Relaxed structures from a DFT study of WS2 (P63/mmc); 2H polytype, in tension along [0001]

They can include metastable forms, forms that only their symmetry keeps from distorting, and reference structures, such as a clean host or a free molecule. Many lattices were held, and may come from another functional.

The crystal (WS2), relaxed in r2SCAN+rVV10 with its tensile strain held at 1% and its other strains free:
{"group": "P6_3/mmc", "cell": {"a": 3.169, "c": 12.606}, "sites": [["S", "4f", "1/3", "2/3", 0.626], ["W", "2c", "1/3", "2/3", 0.25]]}

The crystal (WS2), relaxed in r2SCAN+rVV10 with its tensile strain held at 2.5% and its other strains free:
{"group": "P6_3/mmc", "cell": {"a": 3.168, "c": 12.793}, "sites": [["S", "4f", "1/3", "2/3", 0.6277], ["W", "2c", "1/3", "2/3", 0.25]]}

The crystal (WS2), relaxed in r2SCAN+rVV10 with its tensile strain held at 5% and its other strains free:
{"group": "P6_3/mmc", "cell": {"a": 3.167, "c": 13.105}, "sites": [["S", "4f", "1/3", "2/3", 0.6305], ["W", "2c", "1/3", "2/3", 0.25]]}

The crystal (WS2), relaxed in r2SCAN+rVV10 with its tensile strain held at 7.5% and its other strains free:
{"group": "P6_3/mmc", "cell": {"a": 3.166, "c": 13.417}, "sites": [["S", "4f", "1/3", "2/3", 0.6332], ["W", "2c", "1/3", "2/3", 0.25]]}

The crystal (WS2), relaxed in r2SCAN+rVV10 with its tensile strain held at 12.5% and its other strains free:
{"group": "P6_3/mmc", "cell": {"a": 3.166, "c": 14.042}, "sites": [["S", "4f", "1/3", "2/3", 0.6384], ["W", "2c", "1/3", "2/3", 0.25]]}

The crystal (WS2), relaxed in r2SCAN+rVV10 with its tensile strain held at 8.75% and its other strains free:
{"group": "P6_3/mmc", "cell": {"a": 3.166, "c": 13.573}, "sites": [["S", "4f", "1/3", "2/3", 0.6346], ["W", "2c", "1/3", "2/3", 0.25]]}

The crystal (WS2), relaxed in r2SCAN+rVV10 with its tensile strain held at 10% and its other strains free:
{"group": "P6_3/mmc", "cell": {"a": 3.166, "c": 13.73}, "sites": [["S", "4f", "1/3", "2/3", 0.6359], ["W", "2c", "1/3", "2/3", 0.25]]}

The crystal (WS2), relaxed in rev-vdW-DF2 with its tensile strain held at 1% and its other strains free:
{"group": "P6_3/mmc", "cell": {"a": 3.17, "c": 12.554}, "sites": [["S", "4f", "1/3", "2/3", 0.6243], ["W", "2c", "1/3", "2/3", 0.25]]}

The crystal (WS2), relaxed in rev-vdW-DF2 with its tensile strain held at 2.5% and its other strains free:
{"group": "P6_3/mmc", "cell": {"a": 3.168, "c": 12.741}, "sites": [["S", "4f", "1/3", "2/3", 0.6261], ["W", "2c", "1/3", "2/3", 0.25]]}

The crystal (WS2), relaxed in rev-vdW-DF2 with its tensile strain held at 5% and its other strains free:
{"group": "P6_3/mmc", "cell": {"a": 3.167, "c": 13.052}, "sites": [["S", "4f", "1/3", "2/3", 0.6289], ["W", "2c", "1/3", "2/3", 0.25]]}

The crystal (WS2), relaxed in rev-vdW-DF2 with its tensile strain held at 7.5% and its other strains free:
{"group": "P6_3/mmc", "cell": {"a": 3.167, "c": 13.362}, "sites": [["S", "4f", "1/3", "2/3", 0.6317], ["W", "2c", "1/3", "2/3", 0.25]]}

The crystal (WS2), relaxed in rev-vdW-DF2 with its tensile strain held at 10% and its other strains free:
{"group": "P6_3/mmc", "cell": {"a": 3.166, "c": 13.673}, "sites": [["S", "4f", "1/3", "2/3", 0.6343], ["W", "2c", "1/3", "2/3", 0.25]]}

The crystal (WS2), relaxed in rev-vdW-DF2 with its tensile strain held at 8.75% and its other strains free:
{"group": "P6_3/mmc", "cell": {"a": 3.166, "c": 13.518}, "sites": [["S", "4f", "1/3", "2/3", 0.633], ["W", "2c", "1/3", "2/3", 0.25]]}

The crystal (WS2), relaxed in rev-vdW-DF2 with its tensile strain held at 12.5% and its other strains free:
{"group": "P6_3/mmc", "cell": {"a": 3.166, "c": 13.984}, "sites": [["S", "4f", "1/3", "2/3", 0.6369], ["W", "2c", "1/3", "2/3", 0.25]]}

The crystal (WS2), relaxed in rev-vdW-DF2 with its tensile strain held at 15% and its other strains free:
{"group": "P6_3/mmc", "cell": {"a": 3.166, "c": 14.295}, "sites": [["S", "4f", "1/3", "2/3", 0.6394], ["W", "2c", "1/3", "2/3", 0.25]]}

The crystal (WS2), relaxed in rev-vdW-DF2 with its tensile strain held at 9.35% and its other strains free:
{"group": "P6_3/mmc", "cell": {"a": 3.166, "c": 13.592}, "sites": [["S", "4f", "1/3", "2/3", 0.6336], ["W", "2c", "1/3", "2/3", 0.25]]}
